Calculated properties

r²SCAN-D4//ωB97X-D3(BJ) gives the gas-phase dissociative ionization e⁻ + GaClBr → GaCl⁺ + Br + 2 e⁻ (remark: not checked against measurements) a 0 K thermochemical threshold energy of 11.58 eV.
r²SCAN+rVV10 predicts that trisilylamine adsorbed on bare NiSi(010), in the setting Pnma, whose b is the shortest axis (coverage 0.89 per nm², reacted: split into Si3NH7 (on Ni and Si), H (on Si) and H (on Ni), 2 Si-H bonds opened) (remark: not checked against measurements; the thin slab distorts; the surface is metastable, as it has a lower form; other products may be lower) has a reactive adsorption energy relative to the gas-phase molecule (negative = exothermic) of -2.82 eV.
RPBE on r²SCAN geometries gives Ru migration by the vacancy mechanism in ZrC (Fm-3m) (on C's site, paired with a vacancy of C, rich limits set by the pure elements or spontaneous vacancies, ignoring other compounds) (remark: the same calculation in r2SCAN missed its lab check; diffusion in real samples may be far faster) an activation energy of diffusion with equilibrium vacancies, Zr-rich of 1.51 eV and an activation energy of diffusion with equilibrium vacancies, C-rich of 2.38 eV.
rev-vdW-DF2 predicts that the decomposition of N2H4* to NH2NH* + H* over Ru(0001) in the presence of coadsorbed cyclopentadienyl (Cp) at 1.3 nm⁻² (A = 1.59 nm²) has a N–H distance in the transition state, breaking bond of 1.49 Å, a rigid-slab imaginary frequency at the first-order saddle point, given as a positive number of 1127 cm^-1, a net charge on the adsorbate at the saddle point (Bader partitioning) of -0.22 e and a zero-point energy correction to the forward activation energy of -0.24 eV.
ωB97M-V//r²SCAN+rVV10 predicts that the reaction OH* + BuSH → SBu* + H2O (BuSH = butanethiol) on hydroxylated (0001) surface of hexagonal La2O3 with 10.0 OH groups per nm² (supercell area of 1.20 nm²) (remark: not checked against measurements; the slab has a lower form; the surface has many forms, and lower ones may exist) has a final-state energy with products adsorbed, relative to reactants at infinite separation of -1.04 eV, a ΔE, separated reactants → separated products of -0.32 eV and a ΔE_des (gaseous product) of 0.71 eV.
rev-vdW-DF2 gives the band of the O-H stretch of hydrogen-bonded OH bonded to two Al and Hf (2 modes per cell) at the reacting site after the step O-H* + HfCl4 → O-HfCl3* + HCl on hydroxylated α-Al2O3(0001), with 15.3 bridging OH per nm² (1.4 nm² cell) (remark: such values missed their lab check in r2SCAN+rVV10; the product may have lower forms) an intensity-weighted mean harmonic frequency of 3209 cm^-1.
ωB97M-V//r²SCAN+rVV10 gives the reaction [CHO2]* + HfCl4 → Cl* + [CHO2]HfCl3 at a full inhibitor layer of HCOOH (bound by HCOOH + NH2* → CHO2* + NH3; 4.3 per nm²), less one molecule per cell, on amorphous Si3N4 with 4.3 NH2 and 4.3 NH per nm² (1.16 nm² cell) (remark: not checked against measurements; its edge-sharing tetrahedra may be unusually reactive; one patch of a glass that a learned potential made; the slab has a lower form) a final-state energy with products adsorbed, relative to reactants at infinite separation of -1.00 eV and a ΔE, separated reactants → separated products of 0.31 eV.
CCSD(T)//PBE0-D3(BJ) predicts that the gas-phase reaction Al(C2H5)2(CH3) → Al(C2H5)(CH2)(CH3) + CH3 (remark: not checked against measurements) has a ΔH_298K of reaction of 336.0 kJ mol⁻¹.
r²SCAN ΔSCF predicts that a Zn atom (with a share of the trapped electrons; neighbours O at 1.96, 2.07 and 2.13 Å; nearest metal Zn at 2.36 Å; 4.11 Å from the defect) at interstitial H (charge -1; as a hydroxyl; nearest metals Zn at 2.4 Å, Ga at 2.4 Å, Zn at 2.4 Å, Zn at 2.7 Å and Zn at 2.7 Å) in amorphous gallium zinc oxide with an atomic Ga:Zn ratio of 1:2 (remark: not checked against measurements; a learned potential made the glass; metals trap two of the electrons, and in HSE06 such forms are almost never as stable as charge +1; without the cell's charged background, about 0.2 eV higher per unit of positive charge) has a core-electron binding energy shift ΔCEBE of Zn 2p from the Zn mean in the defect-free film of -0.14 eV.
r²SCAN on HSE06 geometries gives an oxygen interstitial defect complexed with a hydrogen interstitial defect in 4H-SiC (P6_3mc) (4H polytype, charge 0, spin 1/2, about C1 symmetry, nucleus: C with 4 Si at 1.87 to 1.90 Å, 4.48 Å from the atom with the most spin) (remark: this charge is never the stable one; in a test radical the isotropic part was over 25% off the all-electron value) an isotropic ¹³C hyperfine coupling constant of 25.3 MHz and a dipolar ¹³C hyperfine coupling constant T (A∥ = a_iso + 2T) of 1.08 MHz.
PBEsol predicts that W (Im-3m) (under uniaxial tension along [210], all other stress components relaxed) (remark: not checked against measurements) has an engineering strain at the peak of the tensile stress–strain curve of 12.5 %.
scalar-relativistic r²SCAN gives the isolated neutral Tc–Hf diatomic system (lowest-lying state found, classical elastic scattering, repulsive part of the interaction, Tc initially at rest, vs. Hf lab kinetic energy) (remark: not checked against measurements) a nuclear stopping cross section at 282 eV of 591 eV Å², a nuclear stopping cross section at 847 eV of 1210 eV Å², a nuclear stopping cross section at 2823 eV of 2430 eV Å² and a nuclear stopping cross section at 8469 eV of 4110 eV Å².
PBE0-D3(BJ)//ωB97X-D3(BJ) gives the gas-phase DEA reaction CuHF + e⁻ → CuF⁻ + H (remark: not checked against measurements) a 0 K thermochemical threshold energy of 0.60 eV.
PBE0-D3(BJ)//ωB97X-D3(BJ) predicts that the gas-phase dissociative ionization e⁻ + BH2(OSiMe3) → BH2⁺ + OSiMe3 + 2 e⁻ (remark: not checked against measurements) has a 0 K thermochemical threshold energy of 14.79 eV.
RPBE//rev-vdW-DF2 predicts that the reaction Ti(N(CH3)2)2(CH3)Cl* → Ti(N(CH3)2)2Cl* + CH3* on Al-terminated Al3Ti(110) has a reaction barrier measured from the adsorbed reactant of 0.33 eV.
RPBE//rev-vdW-DF2 predicts that MoO(NH2)* → MoO(NH)* + H* on the Mo/N-terminated β-Mo2N(001) surface (remark: this method puts whole depositions too far uphill) has a reaction energy relative to isolated adsorbed species, without coadsorbate interactions of 0.03 eV.
HSE06 + one-dimensional multiphonon theory predicts that a hafnium vacancy in HfO2 (Pca2_1) (total magnetic moment 0 μB for q = 0 and 1 μB for q = -1) (remark: the same atoms are lower as another defect; a lower electronic state was found; the carrier changes its orbital on the way; one vibration describes it poorly; other routes probably dominate; such values missed their lab check badly, and real capture can be far faster) has a hole capture cross-section σp at room temperature via direct multiphonon emission, defect charge q = -1 before capture of 2.5e-20 cm², a hole capture cross-section σp at 450 K via direct multiphonon emission, defect charge q = -1 before capture of 8.9e-19 cm², a hole capture coefficient Cp at room temperature by direct multiphonon capture, initial charge state -1 of 1.5e-13 cm³/s and an activation energy of the hole capture cross section near 300 K for charge state -1 of 0.28 eV.
r²SCAN+rVV10 gives ZrO2 (polar orthorhombic Pca2₁) doped with Ga on 6.25% of the cation sublattice and charge-balanced by vacancies on 1.56% of O sites (film orientation (001), +2% biaxial strain, Zr30Ga2O63 simulation cell, one quasi-random structure) (remark: not checked against measurements) a lattice constant a of 5.366 Å, a cell length b of 5.152 Å and a c-axis lattice constant of 5.021 Å.
r²SCAN ΔSCF gives a nitrogen vacancy complexed with a phosphorus-for-nitrogen substitution in GaN (charge +3, atom: P with 4 Ga at 2.17 to 2.25 Å, part of the defect) (remark: such values missed their lab check, which had only other elements) a ΔEB(P 2p) relative to P_Ga (q = +2) of -4.67 eV, a P 2p BE shift due to initial-state effects, relative to the P-on-Ga defect at q = +2 of -4.07 eV and a final-state relaxation contribution to the P 2p BE shift (reference: P on the Ga sublattice at charge +2) of -0.60 eV.
a collision-limit estimate on PBE0-D3(BJ) gives the gas-phase reaction HfCl3 → HfCl2 + Cl (remark: not checked against measurements) an upper-bound log10 k(p→∞) at 200 °C, with k in s⁻¹ of -39.7, an upper-bound log10 k(p→∞) at 300 °C, with k in s⁻¹ of -29.9 and an upper-bound log10 k(p→∞) at 400 °C, with k in s⁻¹ of -23.0.
r2SCAN gives wurtzite-type GaN with gadolinium substituted on 8.33% of the cation sites (film orientation (0001), -3% biaxial strain, Ga44Gd4N48 simulation cell, one quasi-random structure) (remark: not checked against measurements) a lattice constant a of 3.145 Å and a c-axis lattice constant of 5.333 Å.
TASK on r²SCAN geometries gives InP:Mg (F-43m, N_Mg = 7.3×10²⁰ cm⁻³, 3.7% of In sites) (periodic impurity array (q = 0), undoped r2SCAN+rVV10 latt. params., w/o SOC) (remark: not checked against measurements) a number of valence-band holes per acceptor of 1.
r²SCAN+rVV10 gives La-doped monoclinic ZrO2 (P21/c) with 6.25% of cation sites doped, charge-compensating O vacancies on 1.56% of O sites and uncompensated O vacancies on a further 1.56% (fully relaxed Zr30La2O62 supercell, one special quasi-random structure) an effective coordination number around La of 5.6, a mean interatomic distance from La to its bonded neighbors of 2.389 Å, an effective coordination number around Zr of 6.6, a mean interatomic distance from Zr to its bonded neighbors of 2.142 Å, an effective coordination number around O of 3.4 and a mean interatomic distance from O to its bonded neighbors of 2.147 Å.
harmonic transition-state theory on optB88-vdW//rev-vdW-DF2 predicts that the reaction cyclo[CCHCHCHCH]* → CHCHCHCHC* on Si-terminated PtSi(011) (axes b < a < c) (remark: the same calculation in rev-vdW-DF2 missed its lab check on barriers) has a log10(k1/s⁻¹), forward step, T = 200 °C of -7.6, a log10(k1/s⁻¹), forward step, T = 300 °C of -3.9 and a log10(k1/s⁻¹), forward step, T = 400 °C of -1.3.